Calculated properties

Formula	Symmetry	Case	Method	Remark	Result
cubic MnAl	Pm-3m, No. 221	spin arrangement: tetrahedral	HISS	-	magnetic moment per atom 0.00 μB per atom
CsInI3	R-3, #148	under biaxial strain of +0.75% in the (0001) plane	r2SCAN	-	theoretical bandgap 0.00 eV
trigonal Fe$_{2}$Ga$_{2}$S$_{5}$	P-3m1, No. 164	-	LDA	not the ground state; doubtful	V/N 16.3 A^3/atom
monoclinic C$_{6}$H$_{4}$S$_{4}$	P2$_{1}$/c, No. 14	at p = 1.5 GPa	DD-RSH-CAM	-	theoretical bandgap 2.74 eV
rhombohedral In$_{2}$Si$_{5}$	R-3m, No. 166	-	r2SCAN	doubtful	DOS near E$_{F}$ (about ±0.2 eV) 0.362 states/eV per atom
Cd4ZnSTeSe3	C2	+0.8% uniaxial strain along [010]	Stillinger-Weber (force field)	-	V/N 27.3 A^3/atom
triclinic SiGe$_{3}$N$_{4}$O$_{2}$	P1, No. 1	biaxial ε$_{∥}$ = +3%, (001) plane	r2SCAN	-	electron effective mass 0.36 m_e
orthorhombic Ti$_{2}$MoGe$_{6}$	C222, No. 21	biaxial ε$_{∥}$ = +1%, (001) plane	r²SCAN+SOC	-	V/N 15.7 A^3/atom
rhombohedral Ti$_{3}$VCrN$_{5}$	R3m, No. 160	-	HSE06	doubtful	V/N 9.2 A^3/atom
Hf5Al2N3	R-3m	-	r2SCAN	-	V/N 14.8 A^3/atom
hexagonal TiCr$_{2}$AlC$_{2}$	P6$_{3}$/mmc, No. 194	uniaxial [0001] strain of -2%	HSE06	-	magnetic moment per atom 0.72 μB per atom
orthorhombic Ba$_{3}$Mg$_{6}$Pt$_{3}$Ag$_{2}$Au	Fmm2, No. 42	biaxial ε$_{∥}$ = +3%, (010) plane	OFR2	-	theoretical bandgap 0.00 eV
tetragonal MgZr$_{2}$Pt$_{9}$	P4/mmm, No. 123	-	r2SCAN	-	DOS near E$_{F}$ (about ±0.4 eV) 0.518 states/eV per atom
monoclinic La$_{7}$YO$_{12}$	Pm, No. 6	biaxial ε$_{∥}$ = +1.6%, (001) plane	HSE06	-	theoretical minimum direct band gap 4.243 eV; E$_{strained}$ − E$_{unstrained}$ 4.544 meV per atom; average of the two in-plane principal stresses (tension taken as positive) 3.048 GPa
rhombohedral Ca$_{2}$CrRh$_{3}$	R-3m, No. 166	-	PBEsol+DMFT	-	theoretical bandgap 0.00 eV
C14H12O8S4	P-1	+1% uniaxial strain along [001], other dimensions held	DD-r²SCANH	-	theoretical bandgap 2.80 eV